First-principles data

With r2SCAN+rVV10, we obtain for PtCoO2(0001)/K3As(0001) (remark: this method failed a lab check: work of separation) an ideal work of separation of 2.18 J m⁻².
Calculations on Pnma SrCaSi(001) on P21/c TaON(100) with r2SCAN+rVV10 yield an ideal work of separation of 1.35 J m⁻², a shortest nearest-neighbor distance across the interface of 1.82 Å and an interface dipole of -3.11 eV.